First-principles data

- Sn$_3$As (Pmm2): r²SCAN+rVV10 average QTAIM charge of Sn 0.24 e, average QTAIM charge of As -0.71 e
- ZrV$_4$Ru$_5$ (P4/mmm): r2SCAN average QTAIM charge of Zr 1.31 e, average QTAIM charge of V 1.13 e, average QTAIM charge of Ru -1.16 e